MACE-MPA-0+D3(BJ) (machine-learned potential) gives monoclinic AgH$_{4}$AsO$_{4}$ (space group P2/m) a Voigt–Reuss–Hill shear modulus of 14.93 GPa, an aggregate Young's modulus Y (VRH) of 40.19 GPa and a Hill-averaged Poisson ratio of 0.345. r2SCAN gives orthorhombic sodium hydroxide (+4.5% equibiaxial strain in (001), other strain components zero) a hole conductivity effective mass (directional harmonic mean) of 1.536 m₀, an E$_{strain}$ of 7.431 meV per atom and a mean in-plane stress (negative in compression) of 2.599 GPa. LDA predicts that ScVSi2 (space group Pmn21) (remark: without LO-TO splitting) has a highest-frequency Γ mode without LO–TO splitting of 451 cm-1. LDA gives FeWS3Se (space group P3m1) an electronic DOS in a window of about ±0.2 eV centered on the Fermi energy of 0.527 states/eV per atom, a spin polarization near E$_{F}$ of -42.01 % and a max. atomic spin moment m$_{s}$ of 1.456 μ_B. LDA gives Pd2Si (space group Fm-3m) an E$_{form}$ of -0.66 eV per atom. As measured, Pd2Si (P-62m) has a formation enthalpy of -240 kJ/mol (298 K). r2SCAN predicts that corundum-type indium oxide (space group R$\bar{3}$c) has an E$_{form}$ of -1.86 eV per atom. Measurements on In2O3 (R-3c) find a formation enthalpy of -925.92 kJ/mol (α, 298 K). PBEsol predicts that face-centered cubic iridium has an elastic modulus C$_{44}$ of 281.2 GPa, a Hill-averaged Poisson ratio of 0.241, a longitudinal wave speed c$_{L}$ in a polycrystal of 5.593 km/s, a v$_{t}$ (polycrystal) of 3.265 km/s and an elastic Debye temperature θ$_{D}$ of 446.8 K. Experimentally, it has a C44 of 256 GPa (single crystal, 300 K), a Poisson's ratio of 0.26 (fcc, 298 K, annealed), a longitudinal speed of sound of 5.444 km/s (298 K, quasi-isotropic), a transverse speed of sound of 3042 m/s (polycrystal, 293 K) and a Debye temperature of 429.62 K (cubic, 0 K, from elastic constants). PBE predicts that tetragonal AlScN$_{2}$ (space group P4/mmm) (-2% equibiaxial strain in (110)) (remark: without LO-TO splitting) has a highest-frequency Γ mode without LO–TO splitting of 662 cm-1. SevenNet-l3i5 (machine-learned potential) predicts that GaAlN2 (space group Pmn21) has an E$_{form}$ of -0.98 eV per atom. r2SCAN predicts that monoclinic GeSiO$_{4}$ (space group P2$_{1}$) (at a pressure of 2 GPa) has a maximum first-shell bond length around silicon of 1.626 Å and a ΔV/V$_{0}$ of -7.331 %. PBE gives orthorhombic Sn$_{2}$Pb$_{2}$S$_{2}$TeSe (space group Pmm2) (+2% equibiaxial strain in (001)) a mean atomic volume of 30.8 Å3/atom. r2SCAN predicts that tetragonal niobium nitride (NbN) (space group I4$_{1}$md) (-0.75% equibiaxial strain in (001)) has an E$_{strain}$ of 3.314 meV per atom and a mean in-plane stress (negative in compression) of -6.280 GPa.